CoYSi2 (Cmcm); r²SCAN; share of sunlight that a flat surface absorbs: 47 %; plasmonic quality −ε1/ε2 at 633 nm: 0.00; reflectance at 633 nm: 42 %